{"compound": "Pb2ZrTiO6", "space_group": "R3m", "system": "Co on Ti's site", "method": "r2SCAN", "nearest-neighbour Co–O distance, charge state -1 [Å]": 1.94, "Co off-site displacement, q = -1 [Å]": 0.14, "nearest-neighbour Co–O distance, charge state -2 [Å]": 2.02, "Co off-site displacement, q = -2 [Å]": 0.06}
{"compound": "monoclinic gallium sesquioxide", "system": "point defect Co_Ga, Wyckoff letter i, multiplicity 4, bonded to 6 O, mean bond length 2.00 Å", "method": "DD-RSH-CAM", "remark": "this charge state isn't settled", "nearest-neighbour Co–O distance, charge state +1 [Å]": 1.90, "Co off-site displacement, q = +1 [Å]": 0.12, "nearest-neighbour Co–O distance, charge state 0 [Å]": 1.93, "Co off-site displacement, q = 0 [Å]": 0.02, "nearest-neighbour Co–O distance, charge state -1 [Å]": 2.02, "Co off-site displacement, q = -1 [Å]": 0.01}